Relaxed structures from a DFT study of Ru on Sc's site in ScAl7N8 (Cm)

They can include metastable forms and reference structures, such as a clean host or a free molecule. Learned potentials proposed many of the starting structures, and made any amorphous part.

A periodic cell (Al28N32RuSc3, charge -1, atomic moments summing to 3.4 μB), relaxed in r2SCAN with forces of up to 0.21 eV/Å left:
64
Lattice="-5.0116 6.3218 5.4805 5.0116 6.3218 -5.4805 -5.0257 6.3218 -5.484" pbc="T T T"
Al 0.023 11.064 -8.247
N -0.628 9.49 -7.426
Al -2.507 9.486 -7.326
Al -2.434 12.643 -7.3
N -0.522 12.643 -7.298
Al -0.025 6.32 -5.453
N 1.914 6.321 -5.465
Al -4.982 9.446 -5.463
N -3.021 9.488 -5.464
Sc 0.002 9.492 -5.488
N 2.069 9.479 -5.481
N -2.947 12.642 -5.474
Al -4.982 15.841 -5.463
N -3.021 15.796 -5.464
N -2.748 6.317 -5.444
Al 2.564 7.885 -4.551
N -0.565 7.835 -4.483
Al -2.448 7.9 -4.521
N -5.62 8.013 -4.497
N -5.596 10.966 -4.512
Al -2.456 11.078 -4.527
N -0.575 11.156 -4.485
Al -2.456 14.207 -4.527
N -5.595 14.321 -4.512
N -5.613 17.275 -4.495
Al -4.99 7.9 -2.769
N -3.073 4.724 -2.717
Al 0.047 4.756 -2.734
N 1.95 4.762 -2.719
N -3.075 7.917 -2.718
Al 0.045 7.887 -2.734
N 1.947 7.88 -2.718
Al -4.994 11.036 -2.748
N -3.092 11.038 -2.727
Al 0.03 11.094 -2.703
N -3.092 14.247 -2.727
Al -4.993 14.25 -2.747
N -0.709 12.646 -2
N -0.622 6.321 -1.945
N -5.641 9.474 -1.947
N -5.535 12.643 -1.853
Al -2.434 3.157 -1.821
N -0.518 3.169 -1.826
Al -2.507 6.321 -1.846
Al -7.52 9.478 -1.845
Al -2.435 9.484 -1.822
N -0.519 9.474 -1.827
Al -7.466 12.642 -1.81
Al -2.547 12.643 -1.822
Ru -9.852 12.648 -0.126
Al -4.977 6.322 0.032
N -3.022 6.321 0.016
Sc 0.002 6.322 -0.004
Sc -5.007 9.472 -0.01
N -2.94 9.485 -0.001
Al -2.451 4.72 0.943
Al -2.45 7.922 0.943
Al -2.442 11.079 0.928
N -5.586 7.81 0.994
Al -7.456 11.059 0.962
N -5.574 11.128 0.998
N -3.066 4.753 2.755
Al -4.98 7.872 2.775
N -3.065 7.889 2.755
